Calculated properties

Q: What does r2SCAN give for a free-standing 0.62 nm thick (100) film of Ag [Fm-3m] (3 atomic layers, 300 K, current along [011], by projection on atomic spheres)?
A: The fraction of the ballistic conductance carried by layer 1 from the top is 33.1 % and the fraction of the ballistic conductance carried by layer 2 from the top is 33.8 %.

Task: estimate the r2SCAN result for a free-standing 0.72 nm thick (110) film of Al3Sc [Pm-3m] (5 atomic layers, both faces Al-terminated, with 4.2 F atoms/nm² adsorbed in an ordered layer on the top face, 300 K, current along [001], by projection on atomic spheres).
Answer: fraction of the ballistic conductance carried by the adsorbed F atoms 1.3 %, G_layer/G_total (ballistic, layer 1 from the top, Al) 8.9 %, ballistic conductance projected onto layer 2 from the top (Al + Sc), normalized to the total 38.5 %, G_layer/G_total (ballistic, layer 3 from the top, Al) 7.2 %, ballistic conductance projected onto layer 4 from the top (Al + Sc), normalized to the total 31.2 % and G_layer/G_total (ballistic, layer 5 from the top, Al) 12.8 %

Task: estimate the r2SCAN result for a freestanding 1.35-nm-diameter nanowire oriented along the [100] direction of Cu [Fm-3m, no. 225] (45 atoms per repeat, 300 K, current along the wire, by projection on atomic spheres).
Answer: proportion of the total ballistic conductance G_bal on atoms with reduced coordination 49.0 %

Task: estimate the r2SCAN result for a self-supporting film (orientation (001), thickness 1.95 nm) of MoSi2 [I4/mmm, no. 139] (15 atomic layers, both faces Si-terminated and cut 1.29 Å above the next Mo layer, 300 K, current along [010], by projection on atomic spheres).
Answer: G_layer/G_total (ballistic, layer 1 from the top, Si) 8.6 %, G_layer/G_total (ballistic, layer 2 from the top, Mo) 24.1 %, G_layer/G_total (ballistic, layer 3 from the top, Si) 0.5 %, G_layer/G_total (ballistic, layer 4 from the top, Si) 0.9 %, G_layer/G_total (ballistic, layer 5 from the top, Mo) 10.4 % and G_layer/G_total (ballistic, layer 6 from the top, Si) 0.5 %